Calculated properties

amorphous HfO2 with 6.7 OH per nm², carrying the product of O-H* + Ru(cymene)(chd) → O-Ru(cymene)(chd·H)*, reaction Ru(cymene)(chd·H)* + H2 → RuH(cymene)(chd·H)* + H* (with that H on an atom that held the fragment), 1.19 nm² cell by r²SCAN+rVV10 (remark: not checked against measurements; a product has no bond to the surface, and might desorb; one patch of a glass that a learned potential made; other bonds change too) → reaction energy to the adsorbed products, relative to the separated reactants -0.51 eV
pristine TiN(100), reaction SiH3(NSi2H6) → SiH3* + NSi2H6* at a full inhibitor layer of aniline (bound by aniline → C6H6N* + ½ H2; 4.5 per nm²), less one molecule per cell,, cell footprint 1.78 nm² by rev-vdW-DF2//r²SCAN+rVV10 (remark: not checked against measurements) → reaction energy to the adsorbed products, relative to the separated reactants -0.72 eV